Crystal  Symmetry  Theory  Shear sound speed (polycrystalline) [km/s]  Debye temperature from elastic constants [K]
ordered LaZnSi0.75Ge0.25  C2  MACE-MPA-0 (machine-learned potential)  2.888  335.7
ordered Ag2Si0.5Ge0.5SeTe2  Cm  PET-OMAD-S (machine-learned potential)  1.442  159.7
Cu2Ni3Pd2  Cm  EAM (force field)  2.137  308.4
MgPb7SeS7  Cm  PET-OMAD-S (machine-learned potential)  1.854  210.3
ordered MgGeP0.5SbAs0.5  C2  PET-OMat-S (machine-learned potential)  2.247  246.5
ordered MgAl0.5In1.5Te4  C2  PET-OMAD-S (machine-learned potential)  1.613  165.6
KNaMnH6  F-43m  r²SCAN  2.423  342.5
Fe6AlGa2B6  C2/m  MACE-MPA-0 (machine-learned potential)  4.118  657.0
ordered AuCuAl1.5In0.5Te4  C2  PET-OMat-S (machine-learned potential)  1.763  188.8
WTaMoRu5  Cm  PET-OMat-S (machine-learned potential)  2.677  363.5
Mg4Zn2CoNiF16  P-1  SevenNet-0 (machine-learned potential)  3.060  449.5
BaAgHgGa3  P63/mmc  PET-MAD-S 1.6 (machine-learned potential)  1.542  181.4
ordered Ba0.5Sr0.5Ca2P2  C2/m  PET-MAD-S 1.6 (machine-learned potential)  2.876  306.9
CuAgGeS3  P1  PET-OMAD-S (machine-learned potential)  2.152  267.4
MgY2Zn3Cd  Cm  r²SCAN  2.428  292.1
CrCo5Ga4  P4/mmm  GGA-PBEsol  2.971  440.4
Cs2Na2Mg3CdSb4  Cm  SevenNet-0 (machine-learned potential)  1.496  152.6
Ir5RhPt2Al8  Fmmm  PET-OMat-S (machine-learned potential)  2.812  388.2
Mn6Fe3CoNi2  Cm  MACE-MPA-0 (machine-learned potential)  3.364  503.5
Zr3Ti2Al3  C2  MACE-MPA-0 (machine-learned potential)  3.120  390.3
IrRh2Co5  C2221  PET-OMat-S (machine-learned potential)  2.941  416.2
Cu2Ni4Pd  Cm  MACE-MPA-0 (machine-learned potential)  2.720  396.9
ordered Cs0.5Rb0.5AgS3  C2  PET-OMat-S+D3(BJ) (machine-learned potential)  1.316  147.5
Ta2Ir5RuSi4  I4/mmm  GGA-PBEsol  2.920  406.2
ordered Cd0.6Zn0.3Hg0.1Se0.2Te0.8  Pm  Stillinger-Weber (force field)  1.874  198.8
Rh4NiPt3Ge4  P-43m  PET-OMat-S (machine-learned potential)  2.316  307.7
ordered Hg0.2Zn0.5Cd0.3S0.2Te0.8  P1  PET-OMat-S+D3(BJ) (machine-learned potential)  1.725  187.0
MnCo2Ni12  C2/m  MACE-MPA-0 (machine-learned potential)  3.284  490.1
BaCaAuO2Cl  P2/m  r²SCAN  1.853  219.6
Sn2SO3  R-3m  r²SCAN  3.081  399.7
Ba2Y2LiCuSe6  Pm  r²SCAN  2.330  254.9
CoNiB2  Pmc21  HSE  4.259  719.5